Calculated properties

Task: estimate the r²SCAN+rVV10 result for Ba4SiTeI2 (space group P2/m, no. 10).
Answer: formation energy -1.52 eV/atom

Task: estimate the r2SCAN meta-GGA result for MgAgP (space group P63/mmc, no. 194).
Answer: absorption of a small sphere in water (400 to 700 nm) 9.8 μm²/μm³ and absorption of a small sphere in water (700 to 1350 nm) 2.2 μm²/μm³